Simulation summary

formula  symmetry  case  method  remark  result
cubic Au$_{4}$Ca$_{3}$Y  Im$\bar{3}$m  Na atom occupying a Ca lattice site (NaCa), 1 in 12  vdW-DF3-opt1  -  density of states within about 0.4 eV of the Fermi energy 0.620 states/eV per atom
monoclinic Bi$_{3}$Ga$_{2}$In  P2/m  -  PBEsol  -  density of states within about 0.4 eV of the Fermi energy 0.464 states/eV per atom; mixing enthalpy with respect to P4/mmm InBi and P4/mmm GaBi 5.608 meV/atom
trigonal Al$_{3}$CoSn$_{2}$Y$_{3}$  P31m  neutral Al vacancy (VAl), 27-atom cell  PBEsol  -  density of states within about 0.4 eV of the Fermi energy 0.433 states/eV per atom
monoclinic Al$_{15}$Fe$_{9}$O$_{32}$  C2/m  -  r²SCAN+rVV10  not the ground state  density of states within about 0.4 eV of the Fermi energy 0.209 states/eV per atom; spin polarization near E$_{F}$ -99.99 %; largest local magnetic moment (spin contribution) 3.647 Bohr magnetons
orthorhombic CGeSi$_{4}$  Imm2  neutral C-on-Si antisite defect (CSi) (next to 1 C), 30-atom cell  r2SCAN  -  density of states within about 0.4 eV of the Fermi energy 0.024 states/eV per atom
tetragonal Al$_{2}$GaIn$_{2}$Pt  P$\bar{4}$m2  -  optB86b-vdW  -  density of states within about 0.4 eV of the Fermi energy 0.309 states/eV per atom
Mg2Ir2Si  P4/mbm  neutral Si vacancy, 40-atom cell  optPBE-vdW  -  density of states within about 0.4 eV of the Fermi energy 0.320 states/eV per atom
hexagonal B$_{8}$Nb$_{7}$Ru$_{6}$  P6/m  P atom occupying a B lattice site (PB) (6-fold site), 1 in 16  HSE06  -  density of states within about 0.4 eV of the Fermi energy 0.318 states/eV per atom
orthorhombic CdGa$_{3}$La  F222  -  PBEsol  doubtful: it relaxed to a cell whose proportions differ from the given one's by over 8%  density of states within about 0.4 eV of the Fermi energy 0.355 states/eV per atom
tetragonal CaIrLaSr$_{2}$  P4/mmm  neutral Ir vacancy (VIr), 30-atom cell  r2SCAN  -  density of states within about 0.4 eV of the Fermi energy 0.892 states/eV per atom
HfTi2Ru2NiGa2Al  Amm2  -  PBEsol  -  density of states within about 0.4 eV of the Fermi energy 0.614 states/eV per atom; mixing enthalpy with respect to Amm2 Ti$_{3}$Ru$_{2}$NiGa$_{2}$Al and Amm2 Hf$_{3}$Ru$_{2}$NiGa$_{2}$Al 13.27 meV/atom
tetragonal Al$_{2}$CuNiPt$_{2}$Ti$_{2}$  P$\bar{4}$m2  Ga atom occupying a Ni lattice site (GaNi), 1 in 4  N12  -  density of states within about 0.4 eV of the Fermi energy 0.549 states/eV per atom
tetragonal Ga$_{6}$Sr  P4/mmm  -  PBEsol  -  density of states within about 0.4 eV of the Fermi energy 0.299 states/eV per atom
tetragonal Co$_{3}$Ru$_{3}$TiW  P$\bar{4}$m2  -  r²SCAN+rVV10+SOC  -  density of states within about 0.4 eV of the Fermi energy 1.011 states/eV per atom
hexagonal C$_{2}$GaSTi$_{4}$  P$\bar{6}$m2  neutral S-on-C antisite defect (SC), 32-atom cell  PBEsol  -  density of states within about 0.4 eV of the Fermi energy 0.346 states/eV per atom
cubic AlFeRuTi  F$\bar{4}$3m  -  PBEsol  -  density of states within about 0.4 eV of the Fermi energy 0.948 states/eV per atom; spin polarization near E$_{F}$ -42.34 %; largest local magnetic moment (spin contribution) 0.799 Bohr magnetons
BaMg4Pd  Pmma  neutral Mg-on-Pd antisite, 24-atom cell  r2SCAN  -  density of states within about 0.4 eV of the Fermi energy 0.589 states/eV per atom
hexagonal ordered TaAs$_{0.4}$P$_{0.6}$  P$\bar{6}$m2  neutral P-on-As antisite defect (PAs), 30-atom cell  rev-vdW-DF2  -  density of states within about 0.4 eV of the Fermi energy 0.190 states/eV per atom
Co3NiCu10  C2  -  PBEsol  -  density of states within about 0.4 eV of the Fermi energy 0.883 states/eV per atom; spin polarization near E$_{F}$ -57.52 %; largest local magnetic moment (spin contribution) 1.472 Bohr magnetons; mixing enthalpy with respect to Immm Co$_{2}$Cu$_{5}$ and Immm Ni$_{2}$Cu$_{5}$ 7.189 meV/atom
BrCr$_{2}$ITe$_{2}$  -  two-dimensional crystal  HSE06  -  density of states within about 0.4 eV of the Fermi energy 0.108 states/eV per atom; spin polarization near E$_{F}$ 73.94 %; largest local magnetic moment (spin contribution) 3.343 Bohr magnetons
orthorhombic MoNbS$_{2}$Se$_{2}$  Imm2  N atom occupying a S lattice site (NS) (next to 3 Nb), 1 in 8  r²SCAN+D3(BJ)  -  density of states within about 0.4 eV of the Fermi energy 0.271 states/eV per atom
tetragonal Cu$_{2}$LaZn$_{2}$  I4/mmm  -  HSE06  -  density of states within about 0.4 eV of the Fermi energy 0.534 states/eV per atom
rhombohedral Co$_{3}$FeSi$_{4}$  R3  neutral Co-on-Si antisite defect (CoSi) (next to 5 Co, 2 Fe and 6 Si), 32-atom cell  HISS  -  density of states within about 0.4 eV of the Fermi energy 0.113 states/eV per atom; spin polarization near E$_{F}$ 72.48 %; total magnetic moment per cell 13 Bohr magnetons; largest local magnetic moment (spin contribution) 1.883 Bohr magnetons
fluorite uranium dioxide  -  Cl atom occupying an O lattice site (ClO), 1 in 16  HSE06  doubtful: the cells may be in different spin or electronic states, so their differences needn't come from the stated change  density of states within about 0.4 eV of the Fermi energy 0.148 states/eV per atom; spin polarization near E$_{F}$ 93.69 %
MgPt3  Cmmm  Ag substituting for Pt (next to 4 Mg and 8 Pt), 4.17% Ag  r²SCAN+SOC  -  density of states within about 0.4 eV of the Fermi energy 0.606 states/eV per atom
monoclinic Ag$_{6}$MgY  C2/m  Hf atom occupying an Y lattice site (HfY), 1 in 4  rev-vdW-DF2  -  density of states within about 0.4 eV of the Fermi energy 0.369 states/eV per atom
HfZrTi6Ge4  Amm2  -  SCAN  -  density of states within about 0.4 eV of the Fermi energy 0.934 states/eV per atom
trigonal Co$_{8}$Ta$_{3}$W  P3m1  neutral Ta vacancy (VTa) (next to 12 Co, 3 Ta and 1 W), 36-atom cell  rev-vdW-DF2  -  density of states within about 0.4 eV of the Fermi energy 1.414 states/eV per atom; spin polarization near E$_{F}$ -5.80 %; total magnetic moment per cell 7.446 Bohr magnetons; largest local magnetic moment (spin contribution) 0.480 Bohr magnetons
rhombohedral Ca$_{2}$In$_{3}$Rh  R$\bar{3}$m  neutral Ca-on-Rh antisite defect (CaRh), 24-atom cell  r2SCAN  -  density of states within about 0.4 eV of the Fermi energy 0.473 states/eV per atom
orthorhombic Ag$_{2}$Al$_{4}$MoNb  Pmm2  neutral Mo-on-Al antisite defect (MoAl) (site 4 of 4), 32-atom cell  mBEEF  -  density of states within about 0.4 eV of the Fermi energy 0.601 states/eV per atom
ZrNbTe4  P-3m1  -  HSE06+D3(BJ)  -  density of states within about 0.4 eV of the Fermi energy 0.396 states/eV per atom
monoclinic PPt$_{3}$Sr  C2/m  neutral Sr vacancy (VSr), 30-atom cell  SCAN+rVV10  doubtful: the cells may differ in a second way, such as a distortion that only some of them made, so their differences needn't come from the stated change  density of states within about 0.4 eV of the Fermi energy 0.315 states/eV per atom